NiPt (I4_1/amd) / r2SCAN meta-GGA / D(E_F): 1.05 per eV per atom